MgZnTi2O6 (C2/c) / SevenNet-l3i5 (machine-learned potential) / formation energy from the elements -2.61 eV atom⁻¹
GaAl2Sb2As (Cm) / GGA-PBEsol / formation energy from the elements -0.18 eV atom⁻¹
In2GaPAs2 (Imm2) / GGA-PBEsol / formation energy from the elements -0.23 eV atom⁻¹
TiWRu$_{2}$ (P4/mmm) / MS2 / formation energy from the elements -0.29 eV atom⁻¹
CsAu$_{3}$Se$_{2}$ (P$\bar{3}$m1) / MACE-MPA-0 (machine-learned potential) / formation energy from the elements -0.49 eV atom⁻¹
AuNi$_{3}$In$_{2}$ (P$\bar{6}$m2) / MACE-MPA-0 (machine-learned potential) / formation energy from the elements 0.05 eV atom⁻¹
NiBrI (R3m) / GGA-PBE (remark: doubtful: it includes the strain energy of another functional's geometry) / formation energy from the elements -0.42 eV atom⁻¹
RhCo$_{2}$Ni (P3m1) / r2SCAN meta-GGA (remark: doubtful: it includes the strain energy of another functional's geometry) / formation energy from the elements 0.03 eV atom⁻¹